Pt3Ag5 (space group Cmmm, No. 65); r²SCAN; compression modulus 151 GPa
Cd2OSe (space group Cmc21, No. 36), (100) surface plane, 5.6 Å thick film; LDA (remark: doubtful: it includes the strain energy of another functional's geometry); surface energy σ 0.83 J/m²
ordered Hf1.5Zr1.5O (space group P1, No. 1); r²SCAN; density 9.984 g/cm³; average distance from each atom to its closest neighbor 2.245 Å; length of lattice vector a 5.581 Å; lattice parameter b 5.608 Å; c 6.061 Å; avg. distance from Zr to its 2 NNs 2.274 Å
Zn2GaNO2 (space group Cmc21), Cd substituting for Ga, 1 in 6; MACE-MPA-0+D3(BJ) (machine-learned potential); substitution energy 2.53 eV
LaPd5P (space group P4/mmm, No. 123), barium atom occupying a lanthanum lattice site, substituted fraction x = 1/4; LDA; DOS within ~0.4 eV of EF 0.355 states/eV per atom
LiCd2GaS4 (space group I-42m), neutral Ga vacancy, 32-atom cell; r2SCANh; calculated widest gap in the density of states around EF 1.753 eV; calculated energy gap between occupied and unoccupied states 0.923 eV; net spin magnetic moment per cell 3 μ_B; highest spin magnetic moment among all atomic sites 0.415 μ_B
YTeO (space group Cmce, No. 64); HSE06; calculated bandgap 0.00 eV
HfCo4As2 (space group P42/mnm), (100) surface, 7.0 Å film; GGA-PBEsol; average distance from each atom to its closest neighbor 2.382 Å; distance between the top and bottom atomic planes of the slab 6.666 Å; shortest interatomic distance 2.316 Å
Hg3Zn2Te5 (space group I-4m2); GGA-PBEsol (remark: without LO-TO splitting); highest phonon wavenumber at q = 0 (without LO–TO splitting) 179 1/cm
Sc4TaN5 (space group Immm, No. 71); LDA; DOS within ~0.4 eV of EF 0.199 states/eV per atom
Mn2AuC (space group R-3m, No. 166), (11-20) surface plane, 5.8 Å thick film; PBEsol+DMFT; largest long-lived d-shell local moment in the paramagnetic state 3.160 μ_B; largest equal-time local magnetic moment of any d shell 3.401 μ_B
SrIn2I4 (space group C2/m, No. 12), (100) surface plane, 12.2 Å thick film; GGA-PBEsol; IP 5.59 eV